compound & symmetry & system & method & remark & Huang–Rhys S of the final charge state 0 after a vertical transition at the geometry of charge state -1 & effective phonon frequency ħΩ for charge state 0 in the 0/-1 configuration coordinate diagram [meV] & effective phonon frequency ħΩ for charge state -1 in the 0/-1 configuration coordinate diagram [meV] & PL FWHM (0 K, hole capture, initial charge -1) [eV] \\
\hline
α-quartz silica & P3₂21 & vacancy–Mg defect pair (V_{O}–Mg_{Si}), net spin 0 μB at charge 0 and 1 μB at charge -1, in a metastable form at charge -1 & hybrid DFT (HSE06) & one vibration describes it poorly; such values missed their lab check & 85 & 32 & 18 & 0.53 \\